Computed values

## pristine p(2×2)-reconstructed Ge(100) with buckled dimers, surface Ge atom (bonded to 3 Ge, and to N of the adsorbate; 0.6 Å below the adsorbate-free surface's top heavy atom) beside intact adsorbed benzotriazole, coverage 0.78 × 10¹⁴ cm⁻²
r2SCAN+rVV10 results
minimum Ge–Ge bond length: 2.46 angstrom
largest bond length d(Ge–Ge): 2.57 angstrom
length of the Ge-N bond to the adsorbed species: 2.05 angstrom